Simulation summary

At the PBEsol on HSE06 geometries level, titanium replacing hafnium in HfO₂ (hafnium(IV) oxide) (No. 29) (charge -2, spin 1, about C1 symmetry, nucleus: Hf with 7 O at 2.06 to 2.23 Å, 3.38 Å from the atom with the most spin) (remark: hardly checked against measurements for such a metal; the electron may be partly the host's own; the isotropic part lacks core polarization) shows a ¹⁷⁷Hf isotropic hyperfine parameter a_iso of 4.25 MHz and a ¹⁷⁷Hf dipolar HFC A_dip (A∥ = A_iso + 2A_dip) of -0.30 MHz.